Calculated properties

compound & symmetry & system & method & remark & surface energy σ [J/m^2] \\
\hline
MgRh2Si & Fm-3m, No. 225 & (110) surface, 4.2 Å slab & PBEsol & - & 1.54 \\
Hf3N & R-3c, No. 167 & (11-20) surface, 11.0 Å slab & HSE06 & doubtful: it includes the strain energy of another functional's geometry & 2.66 \\
Ag2TlAsS4 & I222, No. 23 & (010) surface, 16.9 Å slab & r2SCAN+SOC & doubtful: it includes the strain energy of another functional's geometry & 0.19 \\
Ti6Ga2O & Fm-3m & (111) surface, 4.6 Å film & SG4 & doubtful: it includes the strain energy of another functional's geometry & 2.35 \\
PtCu3 & R-3m, No. 166 & (11-20) surface, 5.3 Å slab & PBEsol & - & 2.01 \\
Ca2AgIn & Fm-3m, No. 225 & (110) surface, 5.3 Å slab & PBEsol & - & 0.66 \\
Cu2ZnI4 & I-42m, No. 121 & (101) surface, 21.3 Å slab & MS-PBEl & doubtful: it includes the strain energy of another functional's geometry & 0.02 \\
C40 VSi2 & P6222 & (11-20) surface, 9.8 Å film & HISS & doubtful: it includes the strain energy of another functional's geometry & 2.49 \\
MnFe2PtNi2 & P4mm, No. 99 & (110) surface, 5.6 Å slab & r²SCAN & not the ground state; doubtful: it includes the strain energy of another functional's geometry & 2.08 \\
Ge4S2SeTe & R3m, No. 160 & (11-20) surface, 5.9 Å slab & r2SCAN+SOC & doubtful: it includes the strain energy of another functional's geometry & 0.30 \\
TiIrAl2 & I-4m2 & (100) surface, 9.7 Å film & vdW-DF-cx & doubtful: it includes the strain energy of another functional's geometry & 2.27 \\
HfTiCu & P4/nmm & (001) surface, 10.6 Å film & HSE06 & doubtful: it includes the strain energy of another functional's geometry & 2.73 \\
W2CoNi & C2/m, No. 12 & (010) surface, 8.3 Å slab & PBEsol & - & 2.86 \\
Y5InSe4 & I4/m, No. 87 & (100) surface, 9.2 Å slab & HSE06 & doubtful: it includes the strain energy of another functional's geometry & 0.81 \\
1T-Li2NiO2 & - & (0001) surface, 9.9 Å slab & WC & doubtful: it includes the strain energy of another functional's geometry & 0.39 \\
YPt2Cu & I4/mmm, No. 139 & (100) surface, 10.2 Å slab & MS-PBEl & doubtful: it includes the strain energy of another functional's geometry & 1.56 \\
LiEuO2 & Pnma, No. 62 & (100) surface, 5.6 Å slab & PBEsol & - & 1.14 \\
V2Pt3Zn & P4/mmm & (101) surface, 10.6 Å film & r²SCAN & doubtful: it includes the strain energy of another functional's geometry & 2.24 \\
FeCuAl & P4/nmm & (100) surface, 4.4 Å film & r2SCAN+SOC & - & 2.05 \\
MgZnS2 & I-42d, No. 122 & (110) surface, 3.9 Å slab & PBEsol & - & 0.48 \\
Ti2N2S & Cmc21, No. 36 & (010) surface, 5.9 Å slab & PET-MAD-S 1.6 (machine-learned potential) & - & 1.27 \\
MgPd5Ag4 & P4/mmm, No. 123 & (110) surface, 8.9 Å slab & EAM (force field) & - & 0.87 \\
orthorhombic GdAlO3 & - & (100) surface, 10.6 Å slab & rigid-ion Morse (force field) & - & 1.63 \\
Sr2CN2F2 & P-3m1, No. 164 & (11-20) surface, 10.0 Å slab & PET-MAD-S 1.6 (machine-learned potential) & - & 0.64 \\
Rb2NaP & P63/mmc & (10-10) surface, 4.6 Å film & sX-LDA & doubtful: it includes the strain energy of another functional's geometry & 0.22 \\
Mn3Rh2Pt & P-3m1, No. 164 & (10-10) surface, 7.4 Å slab & PET-OMat-S (machine-learned potential) & - & 2.03 \\
Ba4As2O & I4mm, No. 107 & (100) surface, 10.1 Å slab & r²SCAN & - & 0.48 \\
HfTaW2Si2 & Fmm2 & (110) surface, 4.4 Å film & r²SCAN & - & 2.25 \\
Pb3Sn2Se5 & R-3m, No. 166 & (11-20) surface, 4.3 Å slab & PET-OMAD-S (machine-learned potential) & - & 0.25 \\
LaCu2P2 & P-3m1 & (11-20) surface, 7.9 Å film & r²SCAN & - & 0.88 \\
Cs2CaClI3 & Immm, No. 71 & (010) surface, 12.1 Å slab & r²SCAN & - & 0.14 \\
MgCu2SnSe4 & Pmn21 & (010) surface, 14.0 Å film & r²SCAN & - & 0.59 \\